First-principles data

| compound | system | method | remark | result |
|---|---|---|---|---|
| amorphous mixed oxide of indium, gallium and zinc in the atomic proportions 1:3:6 | O atom (of a hydroxyl; neighbours Zn at 1.90 Å (which has 4 O), Zn at 2.21 Å (5 O), In at 2.30 Å (6 O); H at 0.997 Å; 1.0 Å from the defect) at interstitial H (charge -1; as a hydroxyl; nearest metals Zn at 2.3 Å, Zn at 2.4 Å, Ga at 2.6 Å, Zn at 2.6 Å and In at 3.0 Å) | r2SCAN | not checked against measurements; a learned potential made the glass; metals trap two of the electrons, and in HSE06 such forms are almost never as stable as charge +1; includes a lasting rearrangement of the glass; without the cell's charged background, about 0.2 eV higher per unit of positive charge; with the core hole its sign may differ | initial-state O 1s binding-energy shift (relative to its element's mean in the defect-free film) -0.35 eV; initial-state O 1s binding-energy shift (relative to the same atom without the defect) -0.46 eV |
| a-InGaO (In:Ga = 3:1) | O atom (bonded to 3 In and 1 Ga; 3.52 Å from the defect) at an O vacancy (charge +2; the missing O was bonded to 3 In; nearest metals In at 2.4 Å, In at 2.6 Å, In at 2.8 Å, In at 2.8 Å and Ga at 2.9 Å) | r2SCAN | not checked against measurements; a learned potential made the glass; without the cell's charged background, about 0.2 eV higher per unit of positive charge; with the core hole its sign may differ | initial-state O 1s binding-energy shift (relative to its element's mean in the defect-free film) -0.05 eV; initial-state O 1s binding-energy shift (relative to the same atom without the defect) 0.06 eV |
| amorphous In-Ga oxide (In:Ga = 2:1) | O atom (bonded to 2 In and 1 Ga; 3.52 Å from the defect) at interstitial H (charge -1; as H on metal; nearest metals Ga at 1.8 Å, In at 1.9 Å, Ga at 2.5 Å, Ga at 2.9 Å and Ga at 3.1 Å) | r2SCAN | not checked against measurements; a learned potential made the glass; usually not the lowest form at this charge; without the cell's charged background, about 0.2 eV higher per unit of positive charge; with the core hole its sign may differ | initial-state O 1s binding-energy shift (relative to its element's mean in the defect-free film) -0.51 eV; initial-state O 1s binding-energy shift (relative to the same atom without the defect) -0.31 eV |
| non-crystalline In2O3 | O atom (bonded to 4 In; 3.05 Å from the defect) at interstitial H (charge -1; as H on metal; nearest metals In at 1.7 Å, In at 3.1 Å, In at 3.1 Å, In at 3.2 Å and In at 3.5 Å) | r2SCAN | not checked against measurements; a learned potential made the glass; usually not the lowest form at this charge; includes a lasting rearrangement of the glass; without the cell's charged background, about 0.2 eV higher per unit of positive charge; with the core hole its sign may differ | initial-state O 1s binding-energy shift (relative to its element's mean in the defect-free film) -0.05 eV; initial-state O 1s binding-energy shift (relative to the same atom without the defect) 0.13 eV |
| a-InGaZnO4 (low density, 5.24 g/cc) | O atom (bonded to 2 Ga and 2 Zn; to 2 Ga and 1 Zn without the defect; 3.22 Å from the defect) at an O vacancy with one H 2.4 Å away (charge -1; as H on metal; the missing O was bonded to 1 Ga and 2 Zn; the metals nearest to the vacant site are Zn at 1.5 Å, Ga at 1.6 Å, Zn at 1.6 Å, Zn at 3.5 Å and Ga at 3.6 Å) | r2SCAN | not checked against measurements; a learned potential made the glass; metals trap two of the electrons, and in HSE06 such forms are almost never as stable as charge +1; without the cell's charged background, about 0.2 eV higher per unit of positive charge; with the core hole its sign may differ | initial-state O 1s binding-energy shift (relative to its element's mean in the defect-free film) -0.30 eV; initial-state O 1s binding-energy shift (relative to the same atom without the defect) -0.08 eV |
| a-InGaO (In:Ga = 1:5) | O atom (bonded to 1 In and 2 Ga; 2.86 Å from the defect) at an O vacancy with one H 2.8 Å away (charge -1; as H on metal; the missing O was bonded to 3 Ga; the metals nearest to the vacant site are Ga at 1.5 Å, Ga at 1.7 Å, Ga at 2.2 Å, Ga at 3.2 Å and Ga at 3.3 Å) | r2SCAN | not checked against measurements; a learned potential made the glass; metals trap two of the electrons, and in HSE06 such forms are almost never as stable as charge +1; without the cell's charged background, about 0.2 eV higher per unit of positive charge; with the core hole its sign may differ | initial-state O 1s binding-energy shift (relative to its element's mean in the defect-free film) 0.11 eV; initial-state O 1s binding-energy shift (relative to the same atom without the defect) -0.04 eV |
| amorphous In-Ga-Zn oxide (In:Ga:Zn = 3:1:1) | O atom (of a hydroxyl; neighbours Zn at 2.10 Å (which has 5 O), In at 2.21 Å (4 O), In at 2.30 Å (6 O); H at 0.968 Å; 0.97 Å from the defect) at interstitial H (charge -1; as a hydroxyl; nearest metals Zn at 2.4 Å, Zn at 2.7 Å, In at 2.7 Å, In at 2.9 Å and In at 2.9 Å) | r2SCAN | not checked against measurements; a learned potential made the glass; metals trap two of the electrons, and in HSE06 such forms are almost never as stable as charge +1; includes a lasting rearrangement of the glass; without the cell's charged background, about 0.2 eV higher per unit of positive charge; with the core hole its sign may differ | initial-state O 1s binding-energy shift (relative to its element's mean in the defect-free film) 1.07 eV; initial-state O 1s binding-energy shift (relative to the same atom without the defect) 1.19 eV |
| amorphous mixed oxide of indium, gallium and zinc in the atomic proportions 2:3:1 | O atom (bonded to 2 In and 1 Ga; 3.17 Å from the defect) at interstitial H (charge -1; as H on metal; nearest metals Ga at 1.9 Å, Ga at 2.0 Å, In at 2.0 Å, Zn at 2.6 Å and In at 3.3 Å) | r2SCAN | not checked against measurements; a learned potential made the glass; usually not the lowest form at this charge; without the cell's charged background, about 0.2 eV higher per unit of positive charge; with the core hole its sign may differ | initial-state O 1s binding-energy shift (relative to its element's mean in the defect-free film) -0.38 eV; initial-state O 1s binding-energy shift (relative to the same atom without the defect) 0.02 eV |
| amorphous mixed oxide of indium, gallium and zinc in the atomic proportions 3:2:1 | O atom (bonded to 2 In and 1 Ga; 3.29 Å from the defect) at interstitial H (charge -1; as a hydroxyl; nearest metals In at 2.6 Å, Zn at 2.6 Å, In at 2.7 Å, Ga at 2.8 Å and Ga at 3.0 Å) | r2SCAN | not checked against measurements; a learned potential made the glass; it may ionize in a larger cell; metals trap two of the electrons, and in HSE06 such forms are almost never as stable as charge +1; without the cell's charged background, about 0.2 eV higher per unit of positive charge; with the core hole its sign may differ | initial-state O 1s binding-energy shift (relative to its element's mean in the defect-free film) -0.23 eV; initial-state O 1s binding-energy shift (relative to the same atom without the defect) -0.13 eV |
| non-crystalline Ga2O3 | O atom (bonded to 3 Ga; 2.69 Å from the defect) at an O vacancy holding two H (charge 0; as two H on metals; the missing O was bonded to 3 Ga; nearest metals Ga at 1.6 Å, Ga at 2.0 Å, Ga at 2.1 Å, Ga at 3.0 Å and Ga at 3.6 Å) | r2SCAN | not checked against measurements; a learned potential made the glass; with the core hole its sign may differ | initial-state O 1s binding-energy shift (relative to its element's mean in the defect-free film) -0.03 eV; initial-state O 1s binding-energy shift (relative to the same atom without the defect) -0.09 eV |
| amorphous mixed oxide of indium, gallium and zinc in the atomic proportions 4:1:1 | O atom (bonded to 2 In and 2 Zn; 3.68 Å from the defect) at an O vacancy with one H 3.6 Å away (charge -1; as H on metal; the missing O was bonded to 2 In, 1 Ga and 1 Zn; the metals nearest to the vacant site are Zn at 1.8 Å, In at 1.8 Å, Zn at 2.5 Å, In at 2.7 Å and In at 3.5 Å) | r2SCAN | not checked against measurements; a learned potential made the glass; it may ionize in a larger cell; metals trap two of the electrons, and in HSE06 such forms are almost never as stable as charge +1; without the cell's charged background, about 0.2 eV higher per unit of positive charge; with the core hole its sign may differ | initial-state O 1s binding-energy shift (relative to its element's mean in the defect-free film) 0.07 eV; initial-state O 1s binding-energy shift (relative to the same atom without the defect) 0.03 eV |
| amorphous mixed oxide of indium, gallium and zinc in the atomic proportions 3:1:2 | O atom (bonded to 3 In and 1 Zn; 3.23 Å from the defect) at an O vacancy with one H 4.4 Å away (charge -1; as H on metal; the missing O was bonded to 3 In; the metals nearest to the vacant site are In at 1.5 Å, In at 2.2 Å, Ga at 2.5 Å, In at 2.7 Å and In at 3.5 Å) | r2SCAN | not checked against measurements; a learned potential made the glass; it may ionize in a larger cell; metals trap two of the electrons, and in HSE06 such forms are almost never as stable as charge +1; includes a lasting rearrangement of the glass; without the cell's charged background, about 0.2 eV higher per unit of positive charge; with the core hole its sign may differ | initial-state O 1s binding-energy shift (relative to its element's mean in the defect-free film) 0.09 eV; initial-state O 1s binding-energy shift (relative to the same atom without the defect) 0.32 eV |
| a-InZnO (In:Zn = 2:1) | O atom (bonded to 3 In and 1 Zn; 2.26 Å from the defect) at interstitial H (charge -1; as a hydroxyl; nearest metals Zn at 2.4 Å, Zn at 2.5 Å, Zn at 2.5 Å, Zn at 2.6 Å and In at 3.0 Å) | r2SCAN | not checked against measurements; a learned potential made the glass; it may ionize in a larger cell; metals trap two of the electrons, and in HSE06 such forms are almost never as stable as charge +1; without the cell's charged background, about 0.2 eV higher per unit of positive charge; with the core hole its sign may differ | initial-state O 1s binding-energy shift (relative to its element's mean in the defect-free film) 0.01 eV; initial-state O 1s binding-energy shift (relative to the same atom without the defect) -0.05 eV |
| a-InGaO (In:Ga = 1:2) | O atom (bonded to 1 In and 2 Ga; 2.91 Å from the defect) at an O vacancy (charge +2; the missing O was bonded to 2 Ga; nearest metals Ga at 1.9 Å, Ga at 2.7 Å, Ga at 2.8 Å, In at 2.8 Å and Ga at 3.1 Å) | r2SCAN | not checked against measurements; a learned potential made the glass; without the cell's charged background, about 0.2 eV higher per unit of positive charge; with the core hole its sign may differ | initial-state O 1s binding-energy shift (relative to its element's mean in the defect-free film) 0.13 eV; initial-state O 1s binding-energy shift (relative to the same atom without the defect) 0.12 eV |
| a-InZnO (In:Zn = 1:2) | O atom (bonded to 3 In; 3.25 Å from the defect) at interstitial H (charge -1; as a hydroxyl; nearest metals In at 2.5 Å, In at 2.6 Å, In at 2.8 Å, In at 2.9 Å and In at 3.3 Å) | r2SCAN | not checked against measurements; a learned potential made the glass; metals trap two of the electrons, and in HSE06 such forms are almost never as stable as charge +1; includes a lasting rearrangement of the glass; without the cell's charged background, about 0.2 eV higher per unit of positive charge; with the core hole its sign may differ | initial-state O 1s binding-energy shift (relative to its element's mean in the defect-free film) -0.37 eV; initial-state O 1s binding-energy shift (relative to the same atom without the defect) 0.10 eV |
| amorphous mixed oxide of indium, gallium and zinc in the atomic proportions 2:1:1 | O atom (bonded to 1 In, 1 Ga and 1 Zn; 3.13 Å from the defect) at an O vacancy with one H 3.4 Å away (charge -1; as H on metal; the missing O was bonded to 3 In and 1 Zn; the metals nearest to the vacant site are Ga at 1.6 Å, In at 1.7 Å, In at 2.4 Å, Zn at 3.0 Å and In at 3.6 Å) | r2SCAN | not checked against measurements; a learned potential made the glass; metals trap two of the electrons, and in HSE06 such forms are almost never as stable as charge +1; without the cell's charged background, about 0.2 eV higher per unit of positive charge; with the core hole its sign may differ | initial-state O 1s binding-energy shift (relative to its element's mean in the defect-free film) -0.36 eV; initial-state O 1s binding-energy shift (relative to the same atom without the defect) 0.01 eV |
| amorphous mixed oxide of indium, gallium and zinc in the atomic proportions 2:1:2 | O atom (bonded to 2 In and 1 Ga; 2.77 Å from the defect) at interstitial H (charge -1; as H on metal; nearest metals Ga at 1.6 Å, Ga at 1.9 Å, Zn at 3.1 Å, In at 3.1 Å and Ga at 3.4 Å) | r2SCAN | not checked against measurements; a learned potential made the glass; usually not the lowest form at this charge; includes a lasting rearrangement of the glass; without the cell's charged background, about 0.2 eV higher per unit of positive charge; with the core hole its sign may differ | initial-state O 1s binding-energy shift (relative to its element's mean in the defect-free film) -0.13 eV; initial-state O 1s binding-energy shift (relative to the same atom without the defect) 0.22 eV |
| a-InZnO (In:Zn = 1:5) | O atom (neighbours Zn at 1.89 Å (which has 4 O), Zn at 1.96 Å (4 O), Zn at 2.00 Å (5 O), Zn at 2.18 Å (5 O)), pristine structure from quench run 4 | r2SCAN | not checked against measurements; a learned potential made the glass | initial-state O 1s binding-energy shift (relative to its element's mean in the defect-free film) -0.20 eV |
| amorphous mixed oxide of indium, gallium and zinc in the atomic proportions 2:1:3 | O atom (bonded to 2 In and 1 Ga; 3.17 Å from the defect) at interstitial H (charge -1; as H on metal; nearest metals In at 1.9 Å, In at 2.0 Å, In at 3.0 Å, Zn at 3.5 Å and Zn at 3.6 Å) | r2SCAN | not checked against measurements; a learned potential made the glass; usually not the lowest form at this charge; includes a lasting rearrangement of the glass; without the cell's charged background, about 0.2 eV higher per unit of positive charge; with the core hole its sign may differ | initial-state O 1s binding-energy shift (relative to its element's mean in the defect-free film) -0.22 eV; initial-state O 1s binding-energy shift (relative to the same atom without the defect) -0.07 eV |
| amorphous Ga-Zn oxide (Ga:Zn = 2:1) | O atom (neighbours Ga at 1.82 Å (which has 4 O), Zn at 1.87 Å (4 O), Zn at 2.02 Å (4 O); 3.33 Å from the defect) at an O vacancy holding one H (charge -1; as H on metal; the missing O was bonded to 3 Ga; nearest metals Ga at 1.2 Å, Ga at 1.8 Å, Ga at 2.8 Å, Ga at 2.9 Å and Zn at 3.5 Å) | r2SCAN | not checked against measurements; a learned potential made the glass; metals trap two of the electrons; without the cell's charged background, about 0.2 eV higher per unit of positive charge; with the core hole its sign may differ | initial-state O 1s binding-energy shift (relative to its element's mean in the defect-free film) -0.67 eV; initial-state O 1s binding-energy shift (relative to the same atom without the defect) -0.52 eV |
| amorphous Ga-Zn oxide (Ga:Zn = 1:1) | O atom (bonded to 1 Ga and 3 Zn; 3.65 Å from the defect) at an O vacancy with one H 2.2 Å away (charge -1; as H on metal; the missing O was bonded to 1 Ga and 3 Zn; the metals nearest to the vacant site are Zn at 1.5 Å, Zn at 1.9 Å, Zn at 2.1 Å, Ga at 2.3 Å and Ga at 3.4 Å) | r2SCAN | not checked against measurements; a learned potential made the glass; the structure isn't a minimum in HSE06; metals trap two of the electrons; without the cell's charged background, about 0.2 eV higher per unit of positive charge; with the core hole its sign may differ | initial-state O 1s binding-energy shift (relative to its element's mean in the defect-free film) 0.29 eV; initial-state O 1s binding-energy shift (relative to the same atom without the defect) -0.06 eV |
| amorphous mixed oxide of indium, gallium and zinc in the atomic proportions 1:4:1 | O atom (bonded to 3 In; 2.46 Å from the defect) at an O vacancy (charge +2; the missing O was bonded to 3 In and 1 Ga; nearest metals In at 2.4 Å, In at 2.5 Å, In at 2.5 Å, Ga at 2.5 Å and Ga at 3.2 Å) | r2SCAN | not checked against measurements; a learned potential made the glass; includes a lasting rearrangement of the glass; without the cell's charged background, about 0.2 eV higher per unit of positive charge; with the core hole its sign may differ | initial-state O 1s binding-energy shift (relative to its element's mean in the defect-free film) -0.69 eV; initial-state O 1s binding-energy shift (relative to the same atom without the defect) 0.01 eV |
| amorphous In-Ga-Zn oxide (In:Ga:Zn = 5:1:3) | O atom (bonded to 1 Ga and 3 Zn; 3.16 Å from the defect) at an O vacancy holding one H (charge +1; as H on metal; the missing O was bonded to 3 In and 1 Zn; nearest metals Zn at 1.9 Å, In at 2.1 Å, In at 2.2 Å, In at 2.8 Å and Zn at 3.0 Å) | r2SCAN | not checked against measurements; a learned potential made the glass; without the cell's charged background, about 0.2 eV higher per unit of positive charge; with the core hole its sign may differ | initial-state O 1s binding-energy shift (relative to its element's mean in the defect-free film) 0.07 eV; initial-state O 1s binding-energy shift (relative to the same atom without the defect) 0.06 eV |
| a-GaZnO (Ga:Zn = 1:5) | O atom (neighbours Ga at 1.86 Å (which has 4 O), Zn at 1.96 Å (4 O), Zn at 2.04 Å (4 O), Zn at 2.05 Å (2 O); 2.43 Å from the defect) at an O vacancy with one H 2.6 Å away (charge -1; as H on metal; the missing O was bonded to 1 Ga and 2 Zn; the metals nearest to the vacant site are Zn at 1.4 Å, Zn at 1.5 Å, Zn at 1.8 Å, Ga at 2.5 Å and Zn at 2.9 Å) | r2SCAN | not checked against measurements; a learned potential made the glass; it may ionize in a larger cell; metals trap two of the electrons, and in HSE06 such forms are almost never as stable as charge +1; without the cell's charged background, about 0.2 eV higher per unit of positive charge; with the core hole its sign may differ | initial-state O 1s binding-energy shift (relative to its element's mean in the defect-free film) 0.92 eV; initial-state O 1s binding-energy shift (relative to the same atom without the defect) 0.80 eV |
| a-InGaO (In:Ga = 1:1) | O atom (bonded to 2 In and 2 Ga; to 2 In and 1 Ga without the defect; 3.97 Å from the defect) at an O vacancy holding one H (charge -1; as H on metal; the missing O was bonded to 1 In and 2 Ga; nearest metals Ga at 1.7 Å, In at 2.0 Å, Ga at 3.0 Å, Ga at 3.5 Å and Ga at 3.5 Å) | r2SCAN | not checked against measurements; a learned potential made the glass; it may ionize in a larger cell; metals trap two of the electrons, and in HSE06 such forms are almost never as stable as charge +1; includes a lasting rearrangement of the glass; without the cell's charged background, about 0.2 eV higher per unit of positive charge; with the core hole its sign may differ | initial-state O 1s binding-energy shift (relative to its element's mean in the defect-free film) -0.31 eV; initial-state O 1s binding-energy shift (relative to the same atom without the defect) 0.01 eV |
| amorphous mixed oxide of indium, gallium and zinc in the atomic proportions 10:1:1 | O atom (bonded to 3 In and 1 Zn; 3.69 Å from the defect) at an O vacancy with one H 3.6 Å away (charge -1; as H on metal; the missing O was bonded to 3 In and 1 Zn; the metals nearest to the vacant site are In at 1.7 Å, In at 2.0 Å, In at 2.3 Å, In at 3.5 Å and In at 3.9 Å) | r2SCAN | not checked against measurements; a learned potential made the glass; it may ionize in a larger cell; metals trap two of the electrons, and in HSE06 such forms are almost never as stable as charge +1; without the cell's charged background, about 0.2 eV higher per unit of positive charge; with the core hole its sign may differ | initial-state O 1s binding-energy shift (relative to its element's mean in the defect-free film) 0.28 eV; initial-state O 1s binding-energy shift (relative to the same atom without the defect) 0.10 eV |
| a-GaZnO (Ga:Zn = 5:1) | O atom (neighbours Ga at 1.89 Å (which has 4 O), Ga at 1.90 Å (4 O), Ga at 2.02 Å (5 O), Ga at 2.05 Å (5 O); 3.69 Å from the defect) at an O vacancy (charge +2; the missing O was bonded to 3 Ga; nearest metals Ga at 1.8 Å, Ga at 1.9 Å, Ga at 2.6 Å, Ga at 3.2 Å and Ga at 3.3 Å) | r2SCAN | not checked against measurements; a learned potential made the glass; includes a lasting rearrangement of the glass; without the cell's charged background, about 0.2 eV higher per unit of positive charge; with the core hole its sign may differ | initial-state O 1s binding-energy shift (relative to its element's mean in the defect-free film) 0.98 eV; initial-state O 1s binding-energy shift (relative to the same atom without the defect) 0.78 eV |
| a-InZnO (In:Zn = 5:1) | O atom (of a hydroxyl; neighbours Zn at 1.91 Å (which has 3 O), Zn at 1.96 Å (4 O); H at 1.000 Å; 1.0 Å from the defect) at interstitial H (charge -1; as a hydroxyl; nearest metals Zn at 2.4 Å, Zn at 2.4 Å, Zn at 2.5 Å, In at 2.5 Å and In at 3.1 Å) | r2SCAN | not checked against measurements; a learned potential made the glass; metals trap two of the electrons, and in HSE06 such forms are almost never as stable as charge +1; includes a lasting rearrangement of the glass; without the cell's charged background, about 0.2 eV higher per unit of positive charge; with the core hole its sign may differ | initial-state O 1s binding-energy shift (relative to its element's mean in the defect-free film) 0.02 eV; initial-state O 1s binding-energy shift (relative to the same atom without the defect) -0.48 eV |
| amorphous mixed oxide of indium, gallium and zinc in the atomic proportions 1:3:2 | O atom (bonded to 1 In, 1 Ga and 2 Zn; 3.62 Å from the defect) at an O vacancy holding two H (charge +2; as one H on metal and a hydroxyl; the missing O was bonded to 1 Ga and 3 Zn; nearest metals Zn at 1.8 Å, Zn at 1.9 Å, Ga at 2.2 Å, Zn at 2.9 Å and Ga at 3.3 Å) | r2SCAN | not checked against measurements; a learned potential made the glass; without the cell's charged background, about 0.2 eV higher per unit of positive charge; with the core hole its sign may differ | initial-state O 1s binding-energy shift (relative to its element's mean in the defect-free film) 0.33 eV; initial-state O 1s binding-energy shift (relative to the same atom without the defect) 0.29 eV |
| amorphous mixed oxide of indium, gallium and zinc in the atomic proportions 1:1:4 | O atom (bonded to 2 In and 2 Zn; 3.16 Å from the defect) at an O vacancy with one H 3.6 Å away (charge -1; as H on metal; the missing O was bonded to 2 In and 2 Zn; the metals nearest to the vacant site are In at 1.8 Å, In at 2.1 Å, Zn at 2.3 Å, Zn at 2.4 Å and In at 3.5 Å) | r2SCAN | not checked against measurements; a learned potential made the glass; it may ionize in a larger cell; metals trap two of the electrons, and in HSE06 such forms are almost never as stable as charge +1; without the cell's charged background, about 0.2 eV higher per unit of positive charge; with the core hole its sign may differ | initial-state O 1s binding-energy shift (relative to its element's mean in the defect-free film) -0.40 eV; initial-state O 1s binding-energy shift (relative to the same atom without the defect) -0.22 eV |